[DFT (LDA)] Sc6Zr2O (scandium zirconium oxide) [C2/m]: N(E) within ~0.2 eV of EF = 1.499 states/eV per atom
[rev-vdW-DF2] intermetallic Mg6RhAg [I4/mmm], (100) surface plane, 11.4 Å thick film: N(E) within ~0.2 eV of EF = 0.413 states/eV per atom